Calculated properties

- Y4RuIr intermetallic (C2/c): DFT (r2SCAN) resistivity times mean free path along worst axis 49.3 ×10⁻¹⁶ Ω m²
- potassium hafnium oxide (K4Hf5O12) (P-3m1): DFT (r2SCAN) elastic constant (C11) 262 GPa, elastic constant (C12) 101 GPa, elastic constant (C13) 83.4 GPa, elastic constant (C33) 263 GPa, elastic constant (C44) 46.0 GPa, elastic constant (C14) 8.6 GPa
- CaAcPH2 (Cmcm): DFT (r2SCAN) electrons per atom (filled shells, Ac 6d) 1.9, electrons per atom (filled shells, Ac 5f) 0.4, band centre from the valence band top (filled shells, Ac 5f) -2.79 eV, electrons per atom (filled shells, P 3p) 4.4, band centre from the valence band top (filled shells, P 3p) -1.70 eV, electrons per atom (filled shells, H 1s) 1.2
- BaCa4Co2N4 (P4/ncc): DFT (r2SCAN) mean spins with what they induce (Co) 2 μB